DFT results

At the rev-vdW-DF2 level, TiF4 adsorbed on Si-terminated C54-TiSi2(111) shows a titanium–fluorine bond length in the adsorbate of 1.76 Å.